Simulation summary

Within r2SCAN with HSE06 band edges, substitutional Dy on the Sr site (Dy_Sr) in monoclinic double perovskite Sr2InNbO6 (remark: further charges may be stable; 4f levels left out) is found to have an E(+/0) - E_VBM of 4.32 eV, an E_CBM - E(+/0) of 0.95 eV, an E(0/3-) - E_VBM of 5.15 eV and an E_CBM - E(0/3-) of 0.13 eV.
Within DFT (r2SCAN), a complex of substitutional Ga on the Hf site and substitutional W on the Hf site (Ga_Hf–W_Hf) in ordered Hf0.5Zr0.5O2 (Pc) (ordered alloy phase) (remark: some electrons of Ga_Hf–W_Hf(-4) may be the host's own; some electrons of Ga_Hf–W_Hf(-7) may be the host's own; Ga_Hf–W_Hf(-7) may not be converged; the host may rearrange around Ga_Hf–W_Hf(-7); a level of Ga_Hf–W_Hf may be missing) is found to have an E(4-/7-) - E_VBM of 4.58 eV.